At the rev-vdW-DF2 level, Ta(CH3OH)(CH3O)4(NH2)* on the N-terminated ε-TaN(10-11) surface (remark: some starts fell apart, so it may be short-lived) shows a shortest bond from adsorbate Ta to surface N of 2.25 Å, a shortest bond from adsorbate Ta to surface Ta of 3.04 Å, a shortest bond from adsorbate O to surface Ta of 2.01 Å, a shortest bond from adsorbate N to surface Ta of 2.17 Å, a longest Ta-O bond length within the adsorbate of 2.40 Å and a longest C-O bond length within the adsorbate of 1.44 Å.